Simulation summary

We ran r2SCAN+rVV10 on the etch step (*O)3Si(OCH3) + HF(g) → (*O)2SiF(OCH3) + *OH (HF breaking the Si-O back bond) on low-cristobalite SiO2(101) carrying 4.9 single silanol (≡Si–OH) sites per nm² (1.63 nm² supercell) (remark: the product has a lower form) and found that its zero-point correction to the reaction energy (from the separated reactants to the product) is 0.10 eV.